formula	space group	method	volume [Å^3/atom]
Rb5AuO2Te	P4/mmm	GGA-PBEsol	33.1
Ti2Mo2C3N	Cmmm	BEEF-vdW	10.3